How well do first-principles methods describe Al2(PO4)(OH)3 (C2/m)?

Density
- calculated, DFT-r2SCAN: 2.68 g/cm³
- measured: 2.704 g/cm³ (augelite, calculated from cell, X-ray)
- measured: 2.696 g/cm³ (augelite, measured specific gravity)
- measured: 2.7 g/cm³ (augelite, from specific gravity)